Simulation summary

We ran r²SCAN on a (001)-oriented Au₂Ca₅ surface (C2/c) (d_slab = 7.6 Å) and found that its surface energy is 0.66 J/m2.
When Al₅Ni₂Co₂Ru (Amm2) is calculated with PET-OMat-S (machine-learned potential), the lowest optical phonon at the zone centre (negative if imaginary) is 92.56 cm⁻¹.